Mn₆Bi₃SeS₂ (No. 12) by DFT-LDA (remark: doubtful: it includes the strain energy of another functional's geometry) -> ΔH_mix relative to Mn₂BiS (R-3m) and Mn₂BiSe (R-3m) 5.138 meV per atom